First-principles data

Within r2SCAN, the Cr_i defect in Nb2N (P-31m) (remark: not checked against measurements; it pushes an atom of N off its site) is found to have an E_sol(Cr) vs. bulk Cr of 5.46 eV.